tetragonal CaMnSi in P4/nmm, tetragonal, under uniaxial strain of +1.5% in the [001] direction, other dimensions fixed | GGA-PBE | total magnetic moment per atom 0.66 μB/atom
tetragonal PbSi7 in I-42m, tetragonal | PET-MAD-S 1.6 (machine-learned potential) | elastic stiffness constant C44 55.73 GPa | Hill-averaged Poisson ratio 0.252 | speed of sound (longitudinal, polycrystalline) 5.995 km s⁻¹ | aggregate shear-wave velocity V_S 3.451 km s⁻¹ | Θ_D (elastic) 405.7 K